First-principles data

At the DFT-r2SCAN level, ScCoCuSi2 [I-4m2] shows a volume of 14.1 Å³/atom. At the r²SCAN+U level, Co$_2$Mn$_3$TiP$_6$O$_{24}$ [#1] shows a shear modulus of 51.0 GPa, a Young's modulus of 136 GPa, a Poisson ratio of 0.34, a density of 3.49 g/cm³, a hydrostatic bulk modulus of 137 GPa and a universal anisotropy index of 0.80. According to r²SCAN+rVV10, chromium tritelluride [#14] has an elastic constant (C46) of -11.4 GPa. According to r²SCAN+rVV10 shifted to the HSE06 gap, ScKGeBr$_6$ [#163] has a refractive index at 589 nm (across c) of 2.11 and a refractive index at 589 nm (along c) of 1.99. At the r²SCAN+rVV10 level, As$_4$O$_5$Cl$_2$ [#14] shows a mean Bader basin volume (As) of 16.9 Å³, a mean Bader basin volume (O) of 14.5 Å³ and a mean Bader basin volume (Cl) of 30.2 Å³. At the DFT-r2SCAN level, Ru$_3$MgSi$_2$ [#123] shows a plasma frequency of 6.25 eV, a rms Fermi velocity of 5.34 ×10⁵ m/s, a resistivity times mean free path of 8.48 ×10⁻¹⁶ Ω m², a lowest plasma frequency of 4.44 eV, a highest plasma frequency of 6.97 eV and a resistivity times mean free path along best axis of 6.94 ×10⁻¹⁶ Ω m². At the DFT-r2SCAN level, Cu$_2$BiF$_6$ [#12] shows a net moment of 0.11 μB/atom. According to DFT-r2SCAN, ZrScSb [#139] has an elastic constant (C11) of 115 GPa, an elastic constant (C12) of 71.3 GPa, an elastic constant (C13) of 56.3 GPa, an elastic constant (C33) of 181 GPa, an elastic constant (C44) of 43.5 GPa and an elastic constant (C66) of 54.7 GPa. According to r²SCAN+rVV10, Mg$_2$SiTe$_4$ [#121] has a volume of 33.9 Å³/atom. At the r²SCAN+rVV10 level, Cd$_4$MgS$_5$ [#82] shows a distance to the next valence band of 0.00 eV. At the r²SCAN+rVV10 shifted to the HSE06 gap level, SnThNa$_2$Se$_4$ [#10] shows a refractive index at long wavelengths of 2.71, an electronic permittivity of 7.32, a refractive index at 589 nm of 3.06, a birefringence at long wavelengths of 0.342, a birefringence at 589 nm of 0.553 and an onset of direct absorption at 1 per μm of 2.42 eV. At the r²SCAN+rVV10 shifted to the HSE06 gap level, UPbAgS$_4$ [#74] shows a refractive index at 589 nm (along a) of 3.38, a refractive index at 589 nm (along b) of 3.56 and a refractive index at 589 nm (along c) of 3.90. At the DFT-r2SCAN level, Au3Sn2Sb [C2/c] shows a states at the Fermi level of 0.39 per eV per atom. According to DFT-r2SCAN, BiIn$_2$Mg$_4$ [#122] has a states at the Fermi level per eV per atom of its element (In 5s) of 0.061, a states at the Fermi level per eV per atom of its element (In 5p) of 0.87, a states at the Fermi level per eV per atom of its element (Bi 6s) of 0.019 and a states at the Fermi level per eV per atom of its element (Bi 6p) of 0.58. At the DFT-r2SCAN level, Sr5Pt2Ga5 [C2/m] shows an energy of formation of -0.60 eV/atom. According to DFT-r2SCAN, Fe$_5$La$_{12}$C$_{15}$ [#189] has an energy of formation of -0.26 eV/atom.